DFT results

At the r2SCAN+rVV10 level, trigonal Br₉Cs₃Ge₂Pb [P3̄m1] shows a mean Cs Bader volume of 41.1 Å3, a mean Pb Bader volume of 23.6 Å3, a mean Ge Bader volume of 16.7 Å3 and a mean Br Bader volume of 38.9 Å3.
At the r2SCAN meta-GGA level, orthorhombic GeS₅Sr₂Zr [Cmc2₁] shows a mean Sr Bader volume of 19.2 Å3, a mean Zr Bader volume of 13.0 Å3, a mean Ge Bader volume of 18.7 Å3 and a mean S Bader volume of 30.3 Å3.
According to r2SCAN meta-GGA, monoclinic Pd₂TiZr [P2₁/m] has a mean Zr Bader volume of 14.2 Å3, a mean Ti Bader volume of 11.4 Å3 and a mean Pd Bader volume of 21.2 Å3.
At the r2SCAN+rVV10 level, orthorhombic Br₂Mo₂S [Cmcm] shows a mean Mo Bader volume of 13.6 Å3, a mean S Bader volume of 21.2 Å3 and a mean Br Bader volume of 33.3 Å3.
At the r2SCAN+rVV10 level, triclinic KSe₃Sn [P1̄] shows a mean K Bader volume of 23.0 Å3, a mean Sn Bader volume of 18.8 Å3 and a mean Se Bader volume of 36.6 Å3.
At the r2SCAN+U level, monoclinic MoO₂Sc [C2/c] shows a mean Sc Bader volume of 8.3 Å3, a mean Mo Bader volume of 21.4 Å3 and a mean O Bader volume of 13.1 Å3.
According to r2SCAN meta-GGA, monoclinic As₂PtSr [P2/m] has a mean Sr Bader volume of 19.1 Å3, a mean Pt Bader volume of 26.0 Å3 and a mean As Bader volume of 24.8 Å3.
At the r2SCAN meta-GGA level, orthorhombic In₃La₃Mg₂ [Immm] shows a mean La Bader volume of 27.1 Å3, a mean Mg Bader volume of 11.7 Å3 and a mean In Bader volume of 40.1 Å3.
According to r2SCAN meta-GGA, monoclinic F₂O₄SeSr₂ [C2/c] has a mean Sr Bader volume of 16.4 Å3, a mean Se Bader volume of 8.0 Å3, a mean O Bader volume of 15.3 Å3 and a mean F Bader volume of 14.3 Å3.
At the r2SCAN meta-GGA level, LaPdCuSn2 [P21/m] shows a mean La Bader volume of 23.5 Å3, a mean Pd Bader volume of 23.0 Å3, a mean Cu Bader volume of 16.9 Å3 and a mean Sn Bader volume of 23.6 Å3.
At the r2SCAN meta-GGA level, Ba7Au2N2 [C2/m] shows a mean Ba Bader volume of 45.2 Å3, a mean Au Bader volume of 57.7 Å3 and a mean N Bader volume of 25.6 Å3.
At the r2SCAN+rVV10 level, monoclinic C₁₀H₁₂CoN₂O₈S₂ [C2/c] shows a mean N Bader volume of 13.4 Å3, a mean H Bader volume of 4.5 Å3, a mean Co Bader volume of 9.2 Å3, a mean C Bader volume of 10.7 Å3, a mean O Bader volume of 17.7 Å3 and a mean S Bader volume of 5.1 Å3.
At the r2SCAN+rVV10 level, C9H8N2 [Pc] shows a mean C Bader volume of 10.9 Å3, a mean H Bader volume of 6.1 Å3 and a mean N Bader volume of 14.6 Å3.
According to r2SCAN meta-GGA, tetragonal Ag₃RhY₄ [P4/mmm] has a mean Y Bader volume of 16.5 Å3, a mean Rh Bader volume of 28.2 Å3 and a mean Ag Bader volume of 29.4 Å3.
At the r2SCAN+rVV10 level, monoclinic Ac₄CaSe₇ [Cm] shows a mean Ca Bader volume of 14.2 Å3, a mean Ac Bader volume of 25.8 Å3 and a mean Se Bader volume of 37.7 Å3.
At the r2SCAN+rVV10 level, PbGdAgSe3 [P21/m] shows a mean Ag Bader volume of 19.1 Å3, a mean Pb Bader volume of 25.1 Å3, a mean Gd Bader volume of 17.2 Å3 and a mean Se Bader volume of 31.2 Å3.